Calculated properties

Within LAK on r2SCAN geometries, an O atom (bonded to 3 Ga; 2.58 Å from the defect) at interstitial H (charge -1; as H on metal; nearest metals Ga at 1.7 Å, Ga at 2.0 Å, Zn at 2.9 Å, Ga at 2.9 Å and Ga at 3.4 Å) in amorphous InGaZnO4 of low density (5.53 g/cm³) (remark: such values missed their lab check; a learned potential made the glass; usually not the lowest form at this charge; includes a lasting rearrangement of the glass) is found to have a C_Q(¹⁷O) of 4.82 MHz.